Calculated properties

rock-salt SnTe (space group Fm-3m); HISS; theoretical smallest valence-to-conduction band gap at the same k-point 0.357 eV; vs experimental value: band gap = 0.3 eV (NaCl type)